| Crystal | Space group | Theory | Result |
|---|---|---|---|
| Cu1 Ni1 Rh1 Ta1 | I$\bar{4}$m2, no. 119 | r²SCAN | ε$_2$ at 0.5 eV excluding the intraband (Drude) term 5.9; ε$_2$ at 0.75 eV excluding the intraband (Drude) term 7.6; ε$_2$ at 1 eV excluding the intraband (Drude) term 21; ε$_2$ at 1.25 eV excluding the intraband (Drude) term 36; ε$_2$ at 1.5 eV excluding the intraband (Drude) term 28; ε$_2$ at 2 eV excluding the intraband (Drude) term 26 |
| S3 Se1 Y4 | Pm$\bar{3}$m, no. 221 | r²SCAN | ε$_2$ at 0.5 eV excluding the intraband (Drude) term 5.3; ε$_2$ at 0.75 eV excluding the intraband (Drude) term 2.2; ε$_2$ at 1 eV excluding the intraband (Drude) term 1.5; ε$_2$ at 1.25 eV excluding the intraband (Drude) term 1.4; ε$_2$ at 1.5 eV excluding the intraband (Drude) term 1.2; ε$_2$ at 2 eV excluding the intraband (Drude) term 1.1 |
| Ca1 P2 Rh3 | C2/m, no. 12 | r²SCAN | ε$_2$ at 3 eV excluding the intraband (Drude) term 13; ε$_2$ at 5 eV excluding the intraband (Drude) term 6.5 |
| TiAgSn | P63/mmc | r²SCAN | ε$_2$ at 3 eV excluding the intraband (Drude) term 19; ε$_2$ at 5 eV excluding the intraband (Drude) term 10 |
| Ga8 Pd1 | I4/mmm, no. 139 | r²SCAN | ε$_2$ at 3 eV excluding the intraband (Drude) term 7.4; ε$_2$ at 5 eV excluding the intraband (Drude) term 2.5 |
| Ir1 P1 Y1 | P6$_3$/mmc, no. 194 | r²SCAN | ε$_2$ at 0.5 eV excluding the intraband (Drude) term 29; ε$_2$ at 0.75 eV excluding the intraband (Drude) term 23; ε$_2$ at 1 eV excluding the intraband (Drude) term 18; ε$_2$ at 1.25 eV excluding the intraband (Drude) term 17; ε$_2$ at 1.5 eV excluding the intraband (Drude) term 9.6; ε$_2$ at 2 eV excluding the intraband (Drude) term 8.9 |
| Ag3 F12 K1 Li4 | Im$\bar{3}$, no. 204 | r²SCAN | ε$_2$ at 3 eV excluding the intraband (Drude) term 1.1; ε$_2$ at 5 eV excluding the intraband (Drude) term 0.72 |
| In4 Mg2 Sc1 Sr1 | R$\bar{3}$m, no. 166 | r²SCAN | ε$_2$ at 3 eV excluding the intraband (Drude) term 15; ε$_2$ at 5 eV excluding the intraband (Drude) term 4.6 |
| Ca1 In1 N1 Y2 | P4/mmm, no. 123 | r²SCAN | ε$_2$ at 3 eV excluding the intraband (Drude) term 13; ε$_2$ at 5 eV excluding the intraband (Drude) term 6.8 |
| CsCl-type ZrPd | - | r²SCAN | ε$_2$ at 0.5 eV excluding the intraband (Drude) term 42; ε$_2$ at 0.75 eV excluding the intraband (Drude) term 35; ε$_2$ at 1 eV excluding the intraband (Drude) term 20; ε$_2$ at 1.25 eV excluding the intraband (Drude) term 16; ε$_2$ at 1.5 eV excluding the intraband (Drude) term 16; ε$_2$ at 2 eV excluding the intraband (Drude) term 7.0 |
| indium | I4$_1$/acd, no. 142 | r²SCAN | ε$_2$ at 3 eV excluding the intraband (Drude) term 4.6; ε$_2$ at 5 eV excluding the intraband (Drude) term 1.4 |
| SrAg4Al4 | I4/m | r²SCAN | ε$_2$ at 0.5 eV excluding the intraband (Drude) term 15; ε$_2$ at 0.75 eV excluding the intraband (Drude) term 23; ε$_2$ at 1 eV excluding the intraband (Drude) term 35; ε$_2$ at 1.25 eV excluding the intraband (Drude) term 44; ε$_2$ at 1.5 eV excluding the intraband (Drude) term 39; ε$_2$ at 2 eV excluding the intraband (Drude) term 29 |
| Ca3 Cu4 Zn2 | C2/m, no. 12 | r²SCAN | ε$_2$ at 0.5 eV excluding the intraband (Drude) term 109; ε$_2$ at 0.75 eV excluding the intraband (Drude) term 51; ε$_2$ at 1 eV excluding the intraband (Drude) term 27; ε$_2$ at 1.25 eV excluding the intraband (Drude) term 16; ε$_2$ at 1.5 eV excluding the intraband (Drude) term 11; ε$_2$ at 2 eV excluding the intraband (Drude) term 7.1 |
| Hf3Ni2Zn3 | P-62m | r²SCAN | ε$_2$ at 3 eV excluding the intraband (Drude) term 16; ε$_2$ at 5 eV excluding the intraband (Drude) term 7.8 |
| Ga1 Ni8 Si2 | C2/m, no. 12 | r²SCAN | ε$_2$ at 3 eV excluding the intraband (Drude) term 8.4; ε$_2$ at 5 eV excluding the intraband (Drude) term 7.8 |
| Hf4C2BiAs | P-6m2 | r²SCAN | ε$_2$ at 0.5 eV excluding the intraband (Drude) term 50; ε$_2$ at 0.75 eV excluding the intraband (Drude) term 37; ε$_2$ at 1 eV excluding the intraband (Drude) term 42; ε$_2$ at 1.25 eV excluding the intraband (Drude) term 32; ε$_2$ at 1.5 eV excluding the intraband (Drude) term 23; ε$_2$ at 2 eV excluding the intraband (Drude) term 17 |